With ωB97X-D3(BJ), we obtain for the SiF4 + HN(CH3)2 → SiF3N(CH3)2 + HF protolysis transition state in the gas phase (singlet path) an incipient H–F bond distance of 1.14 Å and a BO_Mayer(H–F) of the forming bond of 0.52.
With ωB97X-D3(BJ), we obtain for the encounter complex of HfF4 and HN(CH3)2 in the gas-phase protolysis yielding Hf(N(CH3)2)F3 and HF (singlet) a d(H–F) for the bond formed by the reaction of 2.85 Å and a Mayer bond order of the H–F bond formed in the reaction of 0.00.